r²SCAN predicts that triclinic Ag2BiCuO4 (P1) has an average volume per atom of 14.3 A^3/atom.
r2SCAN+rVV10 gives C6H12O8·H2O (P-1) an average volume per atom of 7.2 A^3/atom.
r²SCAN gives tetragonal Th2Ge (I4/mcm) an average volume per atom of 28.0 A^3/atom.
r2SCAN+rVV10 predicts that rhombohedral Rb4SrI6 (R-3c) has an average volume per atom of 46.1 A^3/atom.